DFT results

optB86b-vdW on r²SCAN geometries predicts that Be solute in Ti5Si3 in P6_3/mcm, hexagonal (chemical potentials bounded by the elemental phases or spontaneous vacancy formation, competing compounds not considered) (remark: the same calculation in r2SCAN missed its lab check; this route is in doubt) has an activation energy for Ti-vacancy-mediated diffusion at equilibrium under Ti-rich conditions, referenced to the most stable site of 6.98 eV and an activation energy for Ti-vacancy-mediated diffusion at equilibrium under Si-rich conditions, referenced to the most stable site of 3.90 eV.